DFT results

| crystal | symmetry | theory | result |
|---|---|---|---|
| TiPd4Pt3 | Immm | r2SCAN | states at the Fermi level per eV per atom of its element (Ti 3d) 0.27; states at the Fermi level per eV per atom of its element (Pd 4d) 0.78; states at the Fermi level per eV per atom of its element (Pt 5d) 0.67 |
| Ga₅Sc₄Si₂ | P2/m, monoclinic | r2SCAN | states at the Fermi level per eV per atom of its element (Sc 3d) 0.69; states at the Fermi level per eV per atom of its element (Ga 4s) 0.047; states at the Fermi level per eV per atom of its element (Ga 4p) 0.29; states at the Fermi level per eV per atom of its element (Si 3p) 0.15 |
| Zn₂RhLa₈ | C2/m, monoclinic | r2SCAN | states at the Fermi level per eV per atom of its element (La 5d) 0.90; states at the Fermi level per eV per atom of its element (La 4f) 0.10; states at the Fermi level per eV per atom of its element (Rh 4d) 0.31; states at the Fermi level per eV per atom of its element (Zn 3d) 0.018 |
| BiInY | I4/mmm, tetragonal | r2SCAN+rVV10 | states at the Fermi level per eV per atom of its element (Y 4d) 0.56; states at the Fermi level per eV per atom of its element (In 5s) 0.082; states at the Fermi level per eV per atom of its element (In 5p) 0.35; states at the Fermi level per eV per atom of its element (Bi 6s) 0.015; states at the Fermi level per eV per atom of its element (Bi 6p) 0.32 |
| Y₄SiAsTe₂ | P2/m, monoclinic | r2SCAN+rVV10 | states at the Fermi level per eV per atom of its element (Y 4d) 0.44; states at the Fermi level per eV per atom of its element (Si 3p) 0.085; states at the Fermi level per eV per atom of its element (As 4s) 0.002; states at the Fermi level per eV per atom of its element (As 4p) 0.050; states at the Fermi level per eV per atom of its element (Te 5s) 0.002; states at the Fermi level per eV per atom of its element (Te 5p) 0.064 |
| Nb₄YN₆ | Cmcm, orthorhombic | r2SCAN | states at the Fermi level per eV per atom of its element (Y 4d) 0.025; states at the Fermi level per eV per atom of its element (Nb 4d) 0.44; states at the Fermi level per eV per atom of its element (N 2p) 0.064 |
| Rh₉Sc₂Y | R3̄m, rhombohedral | r2SCAN | states at the Fermi level per eV per atom of its element (Y 4d) 0.40; states at the Fermi level per eV per atom of its element (Sc 3d) 0.28; states at the Fermi level per eV per atom of its element (Rh 4d) 1.00 |
| AgSrBa | C2/m, monoclinic | r2SCAN | states at the Fermi level per eV per atom of its element (Ba 5d) 1.20; states at the Fermi level per eV per atom of its element (Sr 4d) 0.93; states at the Fermi level per eV per atom of its element (Ag 4d) 0.039 |
| MnNi4 | I4/m | r2SCAN | states at the Fermi level per eV per atom of its element (Mn 3d) 0.25; states at the Fermi level per eV per atom of its element (Ni 3d) 0.75 |
| Co₂CaGeAs | I4mm, tetragonal | r2SCAN | states at the Fermi level per eV per atom of its element (Ca 3d) 0.25; states at the Fermi level per eV per atom of its element (Co 3d) 0.72; states at the Fermi level per eV per atom of its element (Ge 4s) 0.031; states at the Fermi level per eV per atom of its element (Ge 4p) 0.21; states at the Fermi level per eV per atom of its element (As 4s) 0.021; states at the Fermi level per eV per atom of its element (As 4p) 0.24 |
| LaAl4 | I4/mmm | r2SCAN | states at the Fermi level per eV per atom of its element (La 5d) 0.83; states at the Fermi level per eV per atom of its element (La 4f) 0.18; states at the Fermi level per eV per atom of its element (Al 3p) 0.23 |
| AuCa₃Ge₃ | C2/m, monoclinic | r2SCAN | states at the Fermi level per eV per atom of its element (Ca 3d) 0.18; states at the Fermi level per eV per atom of its element (Au 5d) 0.083; states at the Fermi level per eV per atom of its element (Ge 4s) 0.011; states at the Fermi level per eV per atom of its element (Ge 4p) 0.27 |
| Zn₂CaSr | Fm3̄m, cubic | r2SCAN | states at the Fermi level per eV per atom of its element (Sr 4d) 0.91; states at the Fermi level per eV per atom of its element (Ca 3d) 0.59; states at the Fermi level per eV per atom of its element (Zn 3d) 0.005 |
| Y5Ga2Sb2 | Cmce | r2SCAN+rVV10 | states at the Fermi level per eV per atom of its element (Y 4d) 0.54; states at the Fermi level per eV per atom of its element (Ga 4s) 0.005; states at the Fermi level per eV per atom of its element (Ga 4p) 0.067; states at the Fermi level per eV per atom of its element (Sb 5s) 0.004; states at the Fermi level per eV per atom of its element (Sb 5p) 0.027 |
| filled beta-Mn-type Re₂Mo₃C | - | r2SCAN | states at the Fermi level per eV per atom of its element (Mo 4d) 0.93; states at the Fermi level per eV per atom of its element (Re 5d) 0.80; states at the Fermi level per eV per atom of its element (C 2p) 0.11 |
| Co₂CeP₂ | I4/mmm, tetragonal | r2SCAN | states at the Fermi level per eV per atom of its element (Ce 5d) 0.067; states at the Fermi level per eV per atom of its element (Ce 4f) 0.66; states at the Fermi level per eV per atom of its element (Co 3d) 0.080; states at the Fermi level per eV per atom of its element (P 3p) 0.035 |